First-principles data

## diamond cubic Si, H–vacancy defect pair (H(i)–V(Si)), charge 0, spin 1/2, about Cs symmetry, nucleus: Si with 3 Si at 2.34 Å, with the most spin
r2SCAN on HSE06 geometries results
atomic spin population (Voronoi partitioning): 0.510 electrons

## 4H-SiC, Mn incorporated on the Si sublattice (Mn(Si)), 4H polytype, charge -1, spin 2, on the quasi-cubic site of Si, about Cs symmetry, nucleus: Si with 4 C at 1.83 to 1.90 Å, 3.09 Å from the atom with the most spin, mean of 2 alike, the higher in isotropic coupling's size of 2 such
DD-PBE0 on HSE06 geometries results
atomic spin population (Voronoi partitioning): 0.024 electrons

## zincblende SiGe, Si vacancy (V(Si)), an ordered alloy, charge -1, spin 3/2, about Td symmetry, nucleus: Ge with 3 Si at 2.42 Å, with the most spin, mean of 4 alike
PBEsol on HSE06 geometries results
atomic spin population (Voronoi partitioning): 0.272 electrons

## HfZrO4 [Pc], Sb on Hf's site, polar orthorhombic phase, Hf and Zr in alternate (001) planes, charge -2, spin 1/2, about C1 symmetry, nucleus: Zr with 7 O at 2.13 to 2.35 Å, with the most spin
r2SCAN on HSE06 geometries results
remark: this charge is never the stable one; a lower, rearranged state exists
atomic spin population (Voronoi partitioning): 0.275 electrons

## m-HfO2, vacancy–Sn defect pair (V(O)–Sn(Hf)), charge -1, spin 1/2, on the O site with 3 Hf at a mean 2.08 Å, about C1 symmetry, nucleus: Hf with 6 O at 2.03 to 2.19 Å, 3.4 Å from the atom with the most spin
r2SCAN on HSE06 geometries results
atomic spin population (Voronoi partitioning): 0.102 electrons

## α-quartz SiO2, P–N defect pair (P(Si)–N(O)), charge +1, spin 1/2, about C1 symmetry, nucleus: Si with 3 O at 1.60 Å and 1 N at 1.75 Å, 1.75 Å from the atom with the most spin
HSE06 hybrid DFT results
atomic spin population (Voronoi partitioning): -0.001 electrons
s-projected spin magnetization within the atom's PAW sphere: -0.004 electrons
p-projected spin magnetization within the atom's PAW sphere: -0.008 electrons
d contribution to the site's PAW-sphere spin magnetisation: 0.003 electrons

## Si2N2O [Cmc21], C on N's site next to interstitial H, charge -1, spin 1/2, about C1 symmetry, nucleus: Si with 1 O at 1.64 Å, 2 N at 1.73 to 1.74 Å and 1 C at 1.78 Å, 2.44 Å from the atom with the most spin
HSE06 hybrid DFT results
remark: this charge is never the stable one
atomic spin population (Voronoi partitioning): 0.025 electrons
p-projected spin magnetization within the atom's PAW sphere: 0.007 electrons
d contribution to the site's PAW-sphere spin magnetisation: 0.006 electrons

## β-Si3N4, Ge–C defect pair (Ge(Si)–C(N)), charge 0, spin 1/2, on the N site with 3 Si at a mean 1.73 Å, about Cs symmetry, nucleus: Si with 3 N at 1.73 Å and 1 C at 1.80 Å, 1.8 Å from the atom with the most spin, mean of 2 alike
PBEsol on HSE06 geometries results
atomic spin population (Voronoi partitioning): 0.020 electrons

## zincblende GaAs [F-43m, cubic], Ga vacancy (V(Ga)), charge 0, spin 3/2, about C3v symmetry, nucleus: As with 4 Ga at 2.45 to 2.47 Å, 4.02 Å from the atom with the most spin, mean of 3 alike
HSE06 hybrid DFT results
atomic spin population (Voronoi partitioning): 0.041 electrons
s-projected spin magnetization within the atom's PAW sphere: 0.002 electrons
p-projected spin magnetization within the atom's PAW sphere: 0.023 electrons